DFT results

When a 2D sheet of W$_{2}$MoTeS$_{2}$Se$_{3}$ is calculated with Stillinger-Weber (force field), the ΔE$_{mix}$ vs. isostructural 2D W$_{2}$MoS$_{3}$Se$_{3}$ and 2D W$_{2}$MoTe$_{3}$Se$_{3}$ is 33.74 meV/atom.